DFT results

Within r2SCAN+rVV10, Si2O3Br2 [Cmcm] is found to have a volume per atom of 24.1 A^3/atom.

Within vdW-DF-cx, LiInP2Se6 [C2] is found to have a net magnetic moment μ of 0.00 μ_B/atom.

K2AgBSe4 [P-1] was studied in HSE06, where its theoretical VBM–CBM gap equals 2.16 eV.

LuAlO3 [C2/c, No. 15] was studied in HSE06, where its formation energy equals -3.39 eV atom⁻¹.